Simulation summary

Rb2W3Mo3S6 [P-6] by r2SCAN+rVV10 -> net magnetic moment 0.00 μB/atom
ZrSi2 [Pnma] by PBE -> net magnetic moment 0.00 μB/atom
potassium tetrachloroborate (KBCl4) [Cmc21] by PBE -> net magnetic moment 0.00 μB/atom
CaMnO2 [C2/c] by r2SCAN+U -> net magnetic moment 0.00 μB/atom